According to vdW-DF2, Na2PbSnCl6 (R3) has an enthalpy of formation of -1.67 eV/atom.
At the PET-MAD-S 1.6 (machine-learned potential) level, HfMo4Se9Te (P3m1) (remark: doubtful: it includes the strain energy of another functional's geometry) shows an enthalpy of formation of -0.60 eV/atom.